First-principles data

Calculations on an O atom (bonded to 1 In, 2 Ga and 1 Zn; 3.17 Å from the defect) at an O vacancy holding one H (charge -1; as H on metal; the missing O was bonded to 1 In, 1 Ga and 2 Zn; nearest metals Ga at 1.7 Å, Zn at 2.0 Å, Zn at 2.4 Å, In at 3.1 Å and Ga at 3.2 Å) in amorphous-phase InGaZnO4 with DFT-r2SCAN (remark: such values missed their lab check; a learned potential made the glass; it may ionize in a larger cell; metals trap two of the electrons, and in HSE06 such forms are almost never as stable as charge +1) yield a ¹⁷O quadrupolar coupling constant C_Q of -2.31 MHz and an EFG asymmetry parameter η of 0.62.